Crystal; Symmetry; Theory; Result
Eu(OH)I; No. 12; r2SCAN; "electron effective mass mn* (density of states) 0.20 m0; 300 K effective density of conduction-band states NC 2.2e+18 cm⁻³; spacing of the two lowest conduction bands in the spin channel of the CBM 1.03 eV; separation between Ec↑ and Ec↓ 0.30 eV; valence-band density-of-states effective mass 34 m0; effective valence band density of states (300 K) 4.9e+21 cm⁻³"
TlAgSrF₆; No. 102; r2SCAN; "electron effective mass mn* (density of states) 0.64 m0; 300 K effective density of conduction-band states NC 1.3e+19 cm⁻³; energy separation to the next conduction band 0.73 eV; hole effective mass 5.0 m0; valence-band density-of-states effective mass 22 m0; effective valence band density of states (300 K) 2.7e+21 cm⁻³"
Li₂SrSnS₄; No. 121; r2SCAN; "electron effective mass mn* (density of states) 0.74 m0; 300 K effective density of conduction-band states NC 1.6e+19 cm⁻³; energy separation to the next conduction band 1.31 eV; hole effective mass 0.98 m0; valence-band density-of-states effective mass 0.99 m0; effective valence band density of states (300 K) 2.5e+19 cm⁻³"
C₁₂H₈N₄NiO₂; No. 14; r2SCAN+rVV10; "electron effective mass mn* (density of states) 5.5 m0; 300 K effective density of conduction-band states NC 3.2e+20 cm⁻³; spacing of the two lowest conduction bands in the spin channel of the CBM 0.00 eV; hole effective mass 5.9 m0; valence-band density-of-states effective mass 6.7 m0; effective valence band density of states (300 K) 4.3e+20 cm⁻³"
LaCu₃S₃; No. 162; r2SCAN; "electron effective mass mn* (density of states) 2.2 m0; 300 K effective density of conduction-band states NC 8.2e+19 cm⁻³; energy separation to the next conduction band 0.11 eV; hole effective mass 0.82 m0; valence-band density-of-states effective mass 1.5 m0; effective valence band density of states (300 K) 4.7e+19 cm⁻³"
C8H21Cl2NOPdS2; P-1; r2SCAN+rVV10; "electron effective mass mn* (density of states) 15 m0; 300 K effective density of conduction-band states NC 1.4e+21 cm⁻³; energy separation to the next conduction band 0.00 eV; hole effective mass 8.1 m0; valence-band density-of-states effective mass 7.3 m0; effective valence band density of states (300 K) 5e+20 cm⁻³"
Li3Y2MnS6; P-1; r2SCAN; "electron effective mass mn* (density of states) 1.6 m0; 300 K effective density of conduction-band states NC 5.3e+19 cm⁻³; spacing of the two lowest conduction bands in the spin channel of the CBM 1.96 eV; separation between Ec↑ and Ec↓ 1.21 eV; hole effective mass 1.4 m0; valence-band density-of-states effective mass 1.9 m0"
TlHgZrF7; Cmcm; r2SCAN; "electron effective mass mn* (density of states) 0.82 m0; 300 K effective density of conduction-band states NC 1.8e+19 cm⁻³; energy separation to the next conduction band 0.11 eV; hole effective mass 5.6 m0; valence-band density-of-states effective mass 8.2 m0; effective valence band density of states (300 K) 5.9e+20 cm⁻³"
CsK₂TlBr₄; No. 10; r2SCAN+rVV10; "electron effective mass mn* (density of states) 0.69 m0; 300 K effective density of conduction-band states NC 1.4e+19 cm⁻³; energy separation to the next conduction band 0.84 eV; hole effective mass 2.9 m0; valence-band density-of-states effective mass 3.9 m0; effective valence band density of states (300 K) 2e+20 cm⁻³"
CsVS₂; No. 15; r2SCAN+rVV10; "electron effective mass mn* (density of states) 7.7 m0; 300 K effective density of conduction-band states NC 5.3e+20 cm⁻³; energy separation to the next conduction band 0.79 eV; hole effective mass 4.8 m0; valence-band density-of-states effective mass 10 m0; effective valence band density of states (300 K) 8e+20 cm⁻³"
Fr₂AgCl₄; No. 123; r2SCAN+rVV10; "electron effective mass mn* (density of states) 21 m0; 300 K effective density of conduction-band states NC 2.4e+21 cm⁻³; spacing of the two lowest conduction bands in the spin channel of the CBM 2.95 eV; hole effective mass 23 m0; valence-band density-of-states effective mass 16 m0; effective valence band density of states (300 K) 1.6e+21 cm⁻³"
Rb2KAgF6; I4/m; r2SCAN; "electron effective mass mn* (density of states) 21 m0; 300 K effective density of conduction-band states NC 2.3e+21 cm⁻³; spacing of the two lowest conduction bands in the spin channel of the CBM 0.03 eV; valence-band density-of-states effective mass 32 m0; effective valence band density of states (300 K) 4.6e+21 cm⁻³; splitting between the top valence band and the next same-spin band 0.04 eV"
LaAg₂BiO₂S₂; No. 99; r2SCAN; "electron effective mass mn* (density of states) 0.30 m0; 300 K effective density of conduction-band states NC 4.1e+18 cm⁻³; energy separation to the next conduction band 1.77 eV; hole effective mass 1.7 m0; valence-band density-of-states effective mass 6.0 m0; effective valence band density of states (300 K) 3.7e+20 cm⁻³"
Cu₂Cr₃TaS₈; No. 53; r2SCAN; "electron effective mass mn* (density of states) 0.69 m0; 300 K effective density of conduction-band states NC 1.4e+19 cm⁻³; spacing of the two lowest conduction bands in the spin channel of the CBM 0.12 eV; hole effective mass 0.65 m0; valence-band density-of-states effective mass 0.88 m0; effective valence band density of states (300 K) 2.1e+19 cm⁻³"
Na₃ReO₄(OH)₂; No. 11; r2SCAN; "electron effective mass mn* (density of states) 12 m0; 300 K effective density of conduction-band states NC 1.1e+21 cm⁻³; energy separation to the next conduction band 0.00 eV; hole effective mass 18 m0; valence-band density-of-states effective mass 25 m0; effective valence band density of states (300 K) 3.1e+21 cm⁻³"
Tl₂HBr₃; No. 15; r2SCAN+rVV10; "electron effective mass mn* (density of states) 0.56 m0; 300 K effective density of conduction-band states NC 1e+19 cm⁻³; energy separation to the next conduction band 0.36 eV; hole effective mass 0.59 m0; valence-band density-of-states effective mass 0.58 m0; effective valence band density of states (300 K) 1.1e+19 cm⁻³"